DFT results

1. ilmenite-type NaNbO3 in R-3, (10-11) surface, 8.9 Å film: HSE06+D3(BJ) electron affinity 2.20 eV
2. ordered In0.5Ga0.5S in P-3m1, sheet, 1 monolayer: r²SCAN+D3(BJ) (remark: doubtful) ionization potential 6.83 eV